Simulation summary

| Formula | Symmetry | System | Functional | Remark | Isotropic ²⁹Si hyperfine coupling a [MHz] | Axial ²⁹Si hyperfine coupling b (A∥ = a + 2b) [MHz] |
|---|---|---|---|---|---|---|
| diamond cubic silicon | Fd3̄m, cubic | Ge substitutional neighboring the C interstitial, charge -1, spin 1/2, about Cs symmetry, nucleus: Si with 4 Si at 2.32 to 2.36 Å, 3.69 Å from the atom with the most spin, mean of 2 alike | DD-PBE0 on HSE06 geometries | the isotropic part lacks core polarization | -18.5 | -2.51 |
| low quartz (silica) | - | Al dopant on a Si site, charge 0, spin 1/2, about C1 symmetry, nucleus: Si with 4 O at 1.59 to 1.67 Å, 1.67 Å from the atom with the most spin | hybrid DFT (HSE06) | HSE06, which gave the structure, may spread the hole too far; the isotropic part lacks core polarization | 30.1 | -0.81 |
| 3C-silicon carbide | F4̄3m, cubic | interstitial C, 3C polytype, charge +1, spin 1/2, about D2 symmetry, nucleus: Si with 4 C at 1.88 to 1.90 Å, 3.49 Å from the atom with the most spin, mean of 4 alike | DD-PBE0 on HSE06 geometries | the isotropic part lacks core polarization | -2.44 | -0.34 |
| beta-Si3N4 | P63/m | Mn on Si's site, charge -2, spin 5/2, about Cs symmetry, nucleus: Si with 4 N at 1.64 to 1.75 Å, 2.94 Å from the atom with the most spin, mean of 3 alike | DD-PBE0 on HSE06 geometries | the isotropic part lacks core polarization | -3.48 | -0.52 |